silver (Fm$\bar{3}$m, no. 225), Cl bound to a monovacancy, equilibrated vacancies, P_HCl = P_H$_{2}$ = 1 bar, provided no compound phase forms
functional: RPBE on rescaled r2SCAN geometries
remark: not checked against measurements
log10 of the equilibrium concentration of dissolved Cl in atoms per host atom at 100 °C: -21.2
log10 of the equilibrium concentration of dissolved Cl in atoms per host atom at 400 °C: -13.5
log10 of the equilibrium concentration of dissolved Cl in atoms per host atom at 800 °C: -9.9

ruthenium dioxide (P4$_{2}$/mnm, no. 136), Cl$_{\mathrm{i}}$ defect, kick-out configuration with Cl on the O site, in equilibrium with 1 bar HCl and 1 bar H$_{2}$, provided no compound precipitates
functional: r2SCAN
remark: not checked against measurements; run without spin, though r2SCAN would give the crystal moments
log10 of the equilibrium concentration of dissolved Cl in atoms per host atom at 100 °C: -88.3
log10 of the equilibrium concentration of dissolved Cl in atoms per host atom at 400 °C: -51.2
log10 of the equilibrium concentration of dissolved Cl in atoms per host atom at 800 °C: -34.0

Ni$_{2}$Al$_{3}$ (P$\bar{3}$m1, no. 164), Cl$_{\mathrm{i}}$ defect, P_Cl$_{2}$ = 1 bar, solid solution only, compounds not considered
functional: r2SCAN
remark: not checked against measurements; the lowest interstitial has a host atom off its site, which may take a high barrier to reach; in the undisturbed crystal it would dissolve less, bind to vacancies much more strongly and perhaps move faster
log10 of the equilibrium concentration of dissolved Cl in atoms per host atom at 100 °C: -31.2
log10 of the equilibrium concentration of dissolved Cl in atoms per host atom at 400 °C: -19.0
log10 of the equilibrium concentration of dissolved Cl in atoms per host atom at 800 °C: -13.3